Crystal; Space group; Case; Method; Remark; Ionization energy [eV]; experiment
monoclinic SrSnS₂ (010) surface; Cm; 8.8 Å film; LDA; -; 3.98; -
monoclinic Sn₂GeS₂Se₄; C2/m; freestanding sheet, 1 layer; HSE06+D3; -; 6.48; -
trigonal KMnSbI₆ (112̄0) surface; P312; 11.3 Å film; HISS; -; 6.97; -
CsBr; P63/mmc; (10-10) surface, 12.9 Å film; MS2; -; 4.93; CsBr (Pm-3m): ionisation energy 7.29 eV (photoelectric threshold)
Mo₂VSe₅Te; -; freestanding sheet; r²SCAN; doubtful; 5.64; -
orthorhombic Cu₂GeSSe₂ (100) surface; Cmc2₁; 11.5 Å film; r2SCAN+rVV10; -; 4.93; -
ZrP2O6F2; -; sheet; WC; -; 7.89; -
tetragonal NaAcPb₂S₄ (100) surface; I4/mmm; 11.8 Å film; BEEF-vdW; -; 4.67; -
Na4GaI5; C2/m; (100) surface, 6.6 Å film; MS1; -; 5.13; -
tetragonal In₃Al₂Sb₅ (100) surface; I4̄m2; 9.0 Å film; HSE; -; 4.99; -
tetragonal MgCd₂Hg₂S₅ (100) surface; I4̄m2; 6.2 Å film; r2SCAN+D4; -; 5.79; -
In2TeMoO8; Cmmm; (010) surface, 3.5 Å film; HSE; -; 4.92; -